Task: estimate the HSE06 ΔSCF result for an O atom (bonded to 1 Al at 1.76 Å, 1 Ga at 1.99 Å and 1 In at 2.26 Å; 2.7 Å from the defect's centre; 0.6 Å into the amorphous In3GaZn2O8 from the interface) at an O vacancy (charge 0; 2.8 Å into the amorphous In3GaZn2O8 from the interface) in a stack of Al2O3 on In3GaZn2O8 (both amorphous) (remark: atoms' shifts narrowly missed their lab check; one small model of the interface; includes a wider rearrangement of the stack; not converged with the cell's size).
Answer: O 1s core-level shift relative to the same atom in the defect-free structure -0.18 eV